DFT results

PET-OMat-S (machine-learned potential) predicts that CeY2In3 (No. 123) has an arithmetic mean of the Voigt and Reuss shear moduli of 29.72 GPa, an E_VRH of 74.60 GPa, an elastic stiffness coefficient c11 of 70.78 GPa, an elastic stiffness coefficient c12 of 29.00 GPa, an elastic stiffness coefficient c13 of 46.35 GPa and an elastic stiffness coefficient c33 of 82.46 GPa.
SevenNet-0 (machine-learned potential) gives Ga5Al2P3Sb4 (No. 160) an arithmetic mean of the Voigt and Reuss shear moduli of 16.99 GPa, an E_VRH of 45.46 GPa, an elastic stiffness coefficient c11 of 73.25 GPa, an elastic stiffness coefficient c12 of 34.01 GPa, an elastic stiffness coefficient c13 of 29.77 GPa and an elastic stiffness coefficient c33 of 87.60 GPa.
PET-OMat-S (machine-learned potential) predicts that Co2MnGa (No. 123) (P4/mmm atomic arrangement with 67% mixed pairs) has an arithmetic mean of the Voigt and Reuss shear moduli of 87.18 GPa, an E_VRH of 224.9 GPa, an ω_max(Γ) of the simulation cell of 291.4 cm^-1, an energy relative to the ordered Fm-3m structure of 38.10 meV atom⁻¹, a Poisson's ratio (Voigt–Reuss–Hill average) of 0.290 and a longitudinal sound velocity vl (polycrystalline) of 5.851 km/s.
MACE-MPA-0 (machine-learned potential) predicts that Mn2PdNiSb2 (No. 160) has an arithmetic mean of the Voigt and Reuss shear moduli of 36.39 GPa, an E_VRH of 97.04 GPa, an elastic stiffness coefficient c11 of 145.1 GPa, an elastic stiffness coefficient c12 of 71.60 GPa, an elastic stiffness coefficient c13 of 70.59 GPa and an elastic stiffness coefficient c33 of 158.0 GPa.
MACE-MPA-0 (machine-learned potential) gives MgInCoCl6 (No. 149) an arithmetic mean of the Voigt and Reuss shear moduli of 10.86 GPa, an E_VRH of 27.12 GPa, an elastic stiffness coefficient c11 of 45.82 GPa, an elastic stiffness coefficient c12 of 17.19 GPa, an elastic stiffness coefficient c13 of 6.85 GPa and an elastic stiffness coefficient c33 of 22.48 GPa.
GFN1-xTB (tight binding) predicts that MoRu8 (No. 139) has an arithmetic mean of the Voigt and Reuss shear moduli of 120.6 GPa, an E_VRH of 297.4 GPa, an elastic stiffness coefficient c11 of 378.9 GPa, an elastic stiffness coefficient c12 of 53.71 GPa, an elastic stiffness coefficient c13 of 126.9 GPa and an elastic stiffness coefficient c33 of 299.6 GPa.
SevenNet-0 (machine-learned potential) gives IrNi6Ag (No. 123) an arithmetic mean of the Voigt and Reuss shear moduli of 60.91 GPa, an E_VRH of 165.2 GPa, an elastic stiffness coefficient c11 of 244.4 GPa, an elastic stiffness coefficient c12 of 169.6 GPa, an elastic stiffness coefficient c13 of 170.3 GPa and an elastic stiffness coefficient c33 of 214.6 GPa.
PET-OMAD-S (machine-learned potential) predicts that Ga5BP4Sb2 (No. 156) has an arithmetic mean of the Voigt and Reuss shear moduli of 32.73 GPa, an E_VRH of 85.09 GPa, an elastic stiffness coefficient c11 of 104.5 GPa, an elastic stiffness coefficient c12 of 54.96 GPa, an elastic stiffness coefficient c13 of 40.09 GPa and an elastic stiffness coefficient c33 of 165.1 GPa.
SevenNet-l3i5 (machine-learned potential) predicts that TiPtO4 (No. 10) has an arithmetic mean of the Voigt and Reuss shear moduli of 91.95 GPa, an E_VRH of 243.9 GPa, a Poisson's ratio (Voigt–Reuss–Hill average) of 0.326, a longitudinal sound velocity vl (polycrystalline) of 6.807 km/s, a vt (polycrystal) of 3.458 km/s and a θD from the mean sound velocity of 518.1 K.
GFN1-xTB (tight binding) predicts that Al2GaP2As (I4mm) has an arithmetic mean of the Voigt and Reuss shear moduli of 34.07 GPa, an E_VRH of 90.01 GPa, an elastic stiffness coefficient c11 of 125.0 GPa, an elastic stiffness coefficient c12 of 74.90 GPa, an elastic stiffness coefficient c13 of 49.00 GPa and an elastic stiffness coefficient c33 of 158.0 GPa.
rev-vdW-DF2 predicts that CaS2 (No. 33) has an arithmetic mean of the Voigt and Reuss shear moduli of 21.73 GPa, an E_VRH of 57.07 GPa, a Poisson's ratio (Voigt–Reuss–Hill average) of 0.313, a longitudinal sound velocity vl (polycrystalline) of 5.551 km/s and a vt (polycrystal) of 2.895 km/s.
PET-OMat-S (machine-learned potential) predicts that Ag2Li2TiS4 (No. 39) has an arithmetic mean of the Voigt and Reuss shear moduli of 14.72 GPa, an E_VRH of 38.24 GPa, an ω_max(Γ) of the simulation cell of 457.9 cm^-1, an energy relative to the ordered I-42m structure of -18.47 meV atom⁻¹, a Poisson's ratio (Voigt–Reuss–Hill average) of 0.299 and a longitudinal sound velocity vl (polycrystalline) of 3.843 km/s.
PET-OMAD-S (machine-learned potential) predicts that Rb2YBiS4 (No. 10) has an arithmetic mean of the Voigt and Reuss shear moduli of 25.42 GPa, an E_VRH of 63.63 GPa, a Poisson's ratio (Voigt–Reuss–Hill average) of 0.252, a longitudinal sound velocity vl (polycrystalline) of 4.099 km/s, a vt (polycrystal) of 2.361 km/s and a θD from the mean sound velocity of 259.6 K.
SevenNet-l3i5 (machine-learned potential) gives PuB6 (No. 123) an arithmetic mean of the Voigt and Reuss shear moduli of 53.05 GPa, an E_VRH of 146.3 GPa, a Poisson's ratio (Voigt–Reuss–Hill average) of 0.379, a longitudinal sound velocity vl (polycrystalline) of 6.070 km/s, a vt (polycrystal) of 2.679 km/s and a θD from the mean sound velocity of 419.1 K.
PET-OMat-S (machine-learned potential) gives CuAg3Al3 (No. 160) an arithmetic mean of the Voigt and Reuss shear moduli of 30.04 GPa, an E_VRH of 81.34 GPa, an elastic stiffness coefficient c11 of 127.9 GPa, an elastic stiffness coefficient c12 of 73.90 GPa, an elastic stiffness coefficient c13 of 63.92 GPa and an elastic stiffness coefficient c33 of 181.7 GPa.
r²SCAN predicts that Cu3NbS4 (No. 121) has an arithmetic mean of the Voigt and Reuss shear moduli of 20.77 GPa, an E_VRH of 57.63 GPa, an elastic stiffness coefficient c11 of 105.4 GPa, an elastic stiffness coefficient c12 of 75.27 GPa and an elastic stiffness coefficient c13 of 75.10 GPa.